With r²SCAN, we obtain for Ba2V2Se2OF2 (I4/mmm, no. 139) (+1.5% uniaxial strain along [100], other dimensions held) (remark: not the ground state) a mean nearest-neighbour distance of 2.502 Å, a shortest F–X distance (X in the first shell) of 2.641 Å and a longest F–X distance (X = first-shell neighbor) of 3.053 Å.
Calculations on Co2LiSn (Fm-3m) (on the lattice of Co2FeSn) with r²SCAN yield a mean nearest-neighbour distance of 2.582 Å and a mean distance between the lithium site and the 8 closest atoms of 2.582 Å.
With r²SCAN, we obtain for AlN (F-43m) (+2.25% shear strain between [110] and [001]) a mean nearest-neighbour distance of 1.882 Å, a shortest N–X distance (X in the first shell) of 1.882 Å and a longest N–X distance (X = first-shell neighbor) of 1.901 Å.
With GGA-PBEsol, we obtain for MgCdZn2O4 (Cmmm, no. 65) (+0.75% shear strain between [010] and [001]) a mean nearest-neighbour distance of 2.134 Å, a shortest Mg–X distance (X in the first shell) of 2.092 Å and a longest Mg–X distance (X = first-shell neighbor) of 2.092 Å.
With r²SCAN, we obtain for MgLaNi2Ge2 (P-3m1, no. 164) (on the lattice of MgLaNi2Si2) a mean nearest-neighbour distance of 2.553 Å and a mean distance between the germanium site and the 4 closest atoms of 2.432 Å.
With r²SCAN, we obtain for Ta2Mo3Ni (R-3m, no. 166) (on the lattice of Ta2V3Ni) a mean nearest-neighbour distance of 2.602 Å and a mean distance between the molybdenum site and the 6 closest atoms of 2.469 Å.
Calculations on Ag2PbBr4 (C2/m) (+1.5% biaxial strain in the (010) plane, other dimensions held) with GGA-PBEsol yield a mean nearest-neighbour distance of 2.664 Å, a shortest Pb–X distance (X in the first shell) of 3.022 Å and a longest Pb–X distance (X = first-shell neighbor) of 3.035 Å.
Calculations on TiAl3 (Pmmm, no. 47) (on the lattice of NiAl3) with r²SCAN yield a mean nearest-neighbour distance of 2.660 Å and a mean distance between the titanium site and the 12 closest atoms of 2.697 Å.
Calculations on Bi2S2Te (C2/m, no. 12) (+1.5% uniaxial strain along [100], other dimensions held) with r2SCAN+D3(BJ) yield a mean nearest-neighbour distance of 2.847 Å, a shortest S–X distance (X in the first shell) of 2.750 Å and a longest S–X distance (X = first-shell neighbor) of 2.769 Å.
With r²SCAN, we obtain for zinc-blende InP (F-43m) (+2.4% shear strain between [110] and [001]) a mean nearest-neighbour distance of 2.547 Å, a shortest P–X distance (X in the first shell) of 2.547 Å and a longest P–X distance (X = first-shell neighbor) of 2.567 Å.
With r²SCAN, we obtain for InAlPSb (R3m, no. 160) (on the lattice of InGaPSb) a mean nearest-neighbour distance of 2.537 Å and a mean distance between the aluminum site and the 4 closest atoms of 2.565 Å.
Calculations on hexagonal Ni3Sn (+1.6% biaxial strain in the (10-10) plane, other dimensions held) with r²SCAN yield a mean nearest-neighbour distance of 2.548 Å, a shortest Sn–X distance (X in the first shell) of 2.633 Å and a longest Sn–X distance (X = first-shell neighbor) of 2.668 Å.
With r2SCAN+D3(BJ), we obtain for trigonal Se (P3121, no. 152) (+3% uniaxial strain along [0001], other dimensions held) a mean nearest-neighbour distance of 2.395 Å, a shortest Se–X distance (X in the first shell) of 2.395 Å and a longest Se–X distance (X = first-shell neighbor) of 2.395 Å.
Calculations on O1-NiO2 (P-3m1) (+1.6% uniaxial strain along [1-100], other dimensions held) with HSE06+D3 yield a mean nearest-neighbour distance of 1.851 Å, a shortest Ni–X distance (X in the first shell) of 1.851 Å and a longest Ni–X distance (X = first-shell neighbor) of 1.857 Å.
Calculations on FeNi2S4 (C2/m, no. 12) (on the lattice of FeNi2Se4) with r²SCAN yield a mean nearest-neighbour distance of 2.377 Å and a mean first-shell distance ⟨R⟩ for the S site of 2.469 Å.
Calculations on VWSi2C4 (P3m1, no. 156) (on the lattice of HfWSi2C4) with r²SCAN yield a mean nearest-neighbour distance of 1.968 Å and a mean distance between the vanadium site and the 4 closest atoms of 1.999 Å.